Calculated properties

Formula; Space group; Case; Theory; Remark; Result
V_N defect in the TiN(001)–a-Ta2O5–TiN(001) sandwich; -; at a depth of 4.2 Å into the electrode from interface 1, bonded to 6 Ti, 8.6×10¹³ cm⁻²; DFT (PBEsol); "one site in one model; the oxide holds a little charge at the Fermi level; only its sign was checked against measurements"; change in electron barrier height, ΔΦB,n (positive = higher EWF) -0.01 eV
ZrB2; P6/mmm; tungsten-on-zirconium substitution (W_Zr); r2SCAN meta-GGA; -; "partial charge on tungsten from Bader analysis 0.97 e; μ(W) 0.0 Bohr magnetons; trace of the relaxation volume tensor -6.1 Å^3; nearest W–B separation 2.52 Å; nearest W–Zr separation 3.15 Å"
wurtzite AlN; P63mc; magnesium-on-aluminum substitution (Mg_Al), charge 0, spin 1/2, about C3v symmetry, nucleus: N with 4 Al at 1.89 to 1.90 Å, 2.9 Å from the atom with the most spin, mean of 3 alike; HSE06 hybrid DFT; -; "a_iso(¹⁴N) 2.63 MHz; nitrogen-14 anisotropic hyperfine parameter (A∥ − a)/2 3.08 MHz; ¹⁴N quadrupole coupling constant e²qQ/h 0.36 MHz; η 0.15; atomic spin population (Voronoi partitioning) 0.054 electrons; Ns↑ − Ns↓ in the atom's PAW sphere 0.002 electrons"
F_i at the (131) twin in C54 TiSi2; -; boundary solute density of one atom per 0.73 nm², a, b and c assigned from shortest to longest axis; DFT (PBEsol); not checked against measurements; Rice-Wang change in work of separation per solute atom, solute left in its as-cleaved position (negative if embrittling) -2.69 eV
amorphous Ga-Zn oxide (Ga:Zn = 1:1); -; "Zn atom (bonded to 4 O; 2.11 Å from the defect) at an O vacancy holding one H (charge -1; as H on metal; the missing O was bonded to 2 Ga and 2 Zn; nearest metals Ga at 1.3 Å, Zn at 1.8 Å, Zn at 2.1 Å, Zn at 3.2 Å and Zn at 3.4 Å)"; r2SCAN meta-GGA; "such values missed their lab check; a learned potential made the glass; metals trap two of the electrons, and in HSE06 such forms are almost never as stable as charge +1"; "⁶⁷Zn quadrupolar coupling constant C_Q -16.6 MHz; quadrupole asymmetry parameter η 0.57"
SiO2 (amorphous, dried, strained and exposed Si, free OH: 1.4/nm²); -; intact adsorbed SiMe3(OMe), adsorption density 0.69 nm⁻²; r2SCAN on r2SCAN+rVV10 geometries; "one small patch, and a learned potential made the glass; the surface is metastable, as it has a lower form"; ΔE_vac relative to the adsorbate-free surface -1.22 eV
Si–Ge bond cleavage in SiH2(GeH3)-GeH3 (a cluster model of SiGe) by HCl in aqueous solution; -; extra explicit H2O: 3, etchant: 1 mol/L, preassociated, pathway: direct, no adduct; ωB97M-V/SMD//B3LYP-D4; "this method missed its lab check; rough, as its top isn't a saddle; ωB97M-V's barriers for Ge and SiGe are far above those from measured etch rates"; "gas-phase electronic contribution to the activation free energy at 25 °C 81.2 kJ/mol; continuum solvation contribution to the Gibbs energy of activation at 25 °C 2.4 kJ/mol; ZPE part of the Gibbs barrier (25 °C) -10.1 kJ/mol; thermal enthalpy term in the activation free energy at 25 °C 9.1 kJ/mol; −TΔS contribution to ΔG‡ at 25 °C 28.6 kJ/mol"
monoclinic HfO2; P21/c; interstitial H, net spin 1 μB at charge 0 and 0 μB at charge -1; HSE06 + one-dimensional multiphonon theory; "one charge is never the lowest (negative U); the host also self-traps holes; from an extrapolated curve; other routes probably dominate; near or past the s-wave limit, so it only shows fast capture; depends on where the coupling is taken; such values missed their lab check badly, and real capture can be far faster"; "direct non-radiative multiphonon capture cross-section for holes at 300 K, defect initially in charge state -1 3.7e-16 cm²; direct non-radiative multiphonon capture cross-section for holes at 150 K, defect initially in charge state -1 2.7e-16 cm²; direct non-radiative multiphonon capture cross-section for holes at 450 K, defect initially in charge state -1 6.9e-16 cm²; direct multiphonon rate coefficient for hole capture at T = 300 K into the defect with initial charge q = -1 2.4e-09 cm³/s; activation energy of the hole capture cross section near 300 K for charge state -1 0.03 eV"
amorphous Al2O3 with 7.2 OH per nm²; -; reaction HCOOH → O2CH* + H* (by O-H scission), 1.11 nm² cell, gas at 10 Pa; transition-state theory on HSE06-D3(BJ)//r2SCAN+rVV10; "r2SCAN+rVV10 missed its lab check on sticking probabilities; includes a surface proton's move; one patch of a glass that a learned potential made; the product can fall back, so it assumes a further step that takes 1 s; the slab has a lower form; with estimated vibrations"; "log10(r_net / s⁻¹) per site at 150 °C, competing reactions neglected 0.9; log10(r_net / s⁻¹) per site at 250 °C, competing reactions neglected -0.8; log10(r_net / s⁻¹) per site at 350 °C, competing reactions neglected -2.9; log10(r_net / s⁻¹) per site at 450 °C, competing reactions neglected -4.3"
LaB2C2; P4/mbm; r2SCAN structure; PBEsol + Boltzmann transport with a constant mean free path; the same calculation in r2SCAN missed its lab check; "apparent carrier density 1/(e·abs(⟨RH⟩)) at 295 K 2.13 ×10²² cm⁻³; μH/λ at 295 K (mean free path λ in nm) 1.74 cm² V⁻¹ s⁻¹"
β-Si3N4(0001) with 6.0 OH and 6.0 NH per nm²; -; reaction N-H* + Hf(OtBu)4 → N-Hf(OtBu)3* + tBuOH (Hf(OtBu)4 = tetrakis(tert-butoxo)hafnium), 1.50 nm² cell; HSE06-D3(BJ)//r2SCAN+rVV10; "r2SCAN+rVV10 missed its lab check on barriers; a higher saddle may lie on the way; the slab has a lower form"; "barrier height measured from the adsorbed state 1.70 eV; transition-state energy referenced to the reactants at infinite separation 0.62 eV"
amorphous InGaZnO4 of low density (5.53 g/cm³); -; "Zn atom (neighbours O at 1.89, 1.99, 2.03 and 2.12 Å; nearest metal Ga at 2.61 Å; 2.71 Å from the defect) at interstitial H (charge 0; as H on metal; nearest metals Zn at 1.7 Å, In at 2.4 Å, Zn at 2.7 Å, Zn at 3.0 Å and Zn at 3.8 Å)"; HSE06 on r2SCAN geometries; "a learned potential made the glass; the structure isn't a minimum in HSE06; this form is never the stable one in HSE06"; "Ns↑ − Ns↓ in the atom's PAW sphere -0.003 electrons; np↑ − np↓ within the atomic PAW sphere -0.003 electrons; local d spin magnetization in the PAW sphere 0.002 electrons"